compound & symmetry & system & method & remark & conduction-band effective mass [mₑ] \\
\hline
orthorhombic ordered Cs0.5K0.25Rb0.25Mg0.5Cd0.5Sb & Fmm2 & +1.2% uniaxial deformation along [100] & LAK & - & 0.18 \\
orthorhombic ordered Ba0.5Ca0.5HfO3 & Amm2 & - & PBEsol & - & 0.68 \\
rhombohedral Rb3TaSeTe3 & R3m & - & rSCAN & - & 0.99 \\
rhombohedral LuClAt2 & R3m & - & TASK & - & 0.68 \\
rhombohedral PbCd3S3Te & R3m & - & r2SCAN & - & 0.18 \\
Na2PdCl6 & R-3 & - & rev-vdW-DF2 & - & 1.85 \\
monoclinic Y4Hf3Si3O18 & Cm & - & PBEsol & doubtful & 1.39 \\
orthorhombic Ga2Al4AsSb5 & Pmm2 & - & PBEsol & - & 0.13 \\
cubic Rb2SeI6 & Fm-3m & - & SCAN & - & 0.23 \\
3R-CuAlO2 & - & -1% uniaxial deformation along [0001] & r2SCAN & - & 0.74 \\
monoclinic CuBi3O6 & P2/m & - & mBJ & doubtful & 1.97 \\
orthorhombic NaTlAu2I4 & I222 & - & LDA & - & 0.85 \\